First-principles data

1. Li2MgBrCl3 (Amm2): DFT-PBEsol volume per atom 20 Å3/atom
2. CuAuAgIn (P4_2/mmc): DFT-HSE06 volume per atom 17 Å3/atom
3. HfTiGe2 (P2/m): GAM volume per atom 17 Å3/atom
4. Mg2LaAg2 (I4/mmm): DFT-r2SCAN volume per atom 24 Å3/atom